r2SCAN with half a core hole predicts that an O atom (neighbours In at 2.08 Å (which has 5 O), In at 2.16 Å (6 O), In at 2.17 Å (5 O)) in amorphous InGaZnO4 of low density (4.75 g/cm³) (defect-free, quenched sample 5, 1 eV broadening, energy scale calibrated to ZnO's measured peak) (remark: not checked against measurements; a learned potential made the glass) has a peak cross-section of the O K-edge absorption (1st of 2 peaks) of 0.99 Mb and a peak cross-section of the O K-edge absorption (2nd of 2 peaks) of 0.78 Mb.